Computed values

When ZnPt3Sc4 (P4/mmm) (+0.8% equibiaxial strain in (001)) is calculated with PET-OMat-S (machine-learned potential), the atomic volume is 18.3 Å3/atom.